Calculated properties

Crystal  Space group  System  Method  Remark  Substitution energy [eV]
wurtzite cadmium sulfide  P6_3mc  gallium incorporated on the cadmium sublattice (Ga_Cd), site fraction 1/18  DFT (r2SCAN)  -  1.11
HfTiCSi  Pmc21  P substituting for C, 1 in 8  PET-OMat-S (machine-learned potential)  -  -1.39
Sr2SnS4  Ama2  gallium incorporated on the tin sublattice (Ga_Sn), site fraction 1/4  SevenNet-l3i5 (machine-learned potential)  -  -0.07
GaAl7  Cmmm  silicon incorporated on the gallium sublattice (Si_Ga), site fraction 1/4  SevenNet-l3i5 (machine-learned potential)  -  0.30
RuNiAl2  P4/mmm  iridium incorporated on the ruthenium sublattice (Ir_Ru), site fraction 1/8  DFT (PBEsol)  doubtful: it includes the strain energy of another functional's geometry  -0.75
Al4Sb2AsP  P-42m  Mg substituting for Al, 1 in 16  DFT (PBE)  doubtful  0.26
Ge9Si  I-4m2  aluminum incorporated on the germanium sublattice (Al_Ge) (site 2 of 5), site fraction 1/27  DFT (PBEsol)  -  0.44
alpha-tantalum hemicarbide  P-3m1  nitrogen incorporated on the carbon sublattice (N_C), site fraction 1/9  DFT (PBEsol)  -  -1.20
D022 vanadium trialuminide  -  indium incorporated on the aluminum sublattice (In_Al) (site 1 of 2), site fraction 1/27  DFT (r2SCAN)  -  1.21
rock-salt CsCl  Fm-3m  Rb substituting for Cs, 1 in 16  r2SCAN+rVV10  doubtful: it includes the strain energy of another functional's geometry  0.10
SnSi2CGe2  P3m1  bismuth incorporated on the tin sublattice (Bi_Sn), site fraction 1/4  PET-OMat-S (machine-learned potential)  -  1.27
CdSiCTe  R3m  indium incorporated on the cadmium sublattice (In_Cd), site fraction 1/7  DFT-LDA  doubtful: it includes the strain energy of another functional's geometry  -0.75
Ga2AlAs3  Imm2  bismuth incorporated on the arsenic sublattice (Bi_As) (next to 1 Al and 3 Ga), biaxial ε_∥ = +0.75% on (001), doping level 1/15  PET-MAD-S 1.6 (machine-learned potential)  -  1.27
Cd2HgS3  P3m1  phosphorus incorporated on the sulfur sublattice (P_S) (site 3 of 6), site fraction 1/18  PET-OMat-S+D3(BJ) (machine-learned potential)  -  2.01
3R-copper indium oxide  -  titanium incorporated on the indium sublattice (Ti_In), site fraction 1/7  PET-OMat-S (machine-learned potential)  -  -3.04
Ge2N2O  Cm  chlorine incorporated on the oxygen sublattice (Cl_O), site fraction 1/6  SevenNet-l3i5 (machine-learned potential)  -  2.51
W2Ta  P-3m1  niobium incorporated on the tantalum sublattice (Nb_Ta), site fraction 1/9  PET-MAD-S 1.6 (machine-learned potential)  -  0.08
vacancy-ordered double perovskite Rb2PtCl6  Fm-3m  Ba substituting for Rb, 1 in 8  DFT (PBEsol)  doubtful  -2.28
TiMoSi  Ima2  germanium incorporated on the silicon sublattice (Ge_Si), site fraction 1/8  r2SCAN+D3(BJ)-ATM  doubtful: it includes the strain energy of another functional's geometry  0.75
S  P3121  Bi substituting for S, 1 in 27  r2SCAN+D4  doubtful: it includes the strain energy of another functional's geometry  0.37
Sn2Si5Ge7  Cm  indium incorporated on the silicon sublattice (In_Si) (site 3 of 3), site fraction 1/10  optB86b-vdW  doubtful: it includes the strain energy of another functional's geometry  0.33
Li2HfMoO6  R3  niobium incorporated on the molybdenum sublattice (Nb_Mo), site fraction 1/4  DFT (PBEsol)  -  -0.33
tetragonal lanthanum dicarbide  -  yttrium incorporated on the lanthanum sublattice (Y_La), site fraction 1/8  PET-MAD-S 1.6 (machine-learned potential)  -  0.17
cubic cadmium selenide  F-43m  copper incorporated on the cadmium sublattice (Cu_Cd), site fraction 1/16  DFT (PBE)  doubtful: it includes the strain energy of another functional's geometry  1.78
KNaSe  F-43m  phosphorus incorporated on the selenium sublattice (P_Se), site fraction 1/8  PET-OMat-S (machine-learned potential)  -  3.12
Sc2AlN3  Immm  Pb substituting for Sc, 1 in 10  DFT (PBEsol)  -  7.64
Ge3Si13  P1  Ga substituting for Si (site 4 of 13), 1 in 26  DFT (PBEsol)  -  0.48
Sb2STe2  P1  germanium incorporated on the antimony sublattice (Ge_Sb) (site 4 of 6), site fraction 1/12  PBE+D3(BJ)  doubtful  0.03
Te2GeO6  P2_1/c  phosphorus incorporated on the oxygen sublattice (P_O) (site 2 of 3), site fraction 1/24  DFT (PBEsol)  -  4.75
1T-titanium diselenide  -  sulfur incorporated on the selenium sublattice (S_Se), site fraction 1/18  DFT-LDA  doubtful: it includes the strain energy of another functional's geometry  -0.68
CuBiSCl2  Cmcm  I substituting for S, 1 in 6  MACE-MPA-0+D3(BJ) (machine-learned potential)  -  0.45
BeHgZn2Te4  Pmm2  antimony incorporated on the tellurium sublattice (Sb_Te) (next to 2 Be and 2 Hg), site fraction 1/16  PET-OMat-S (machine-learned potential)  -  0.85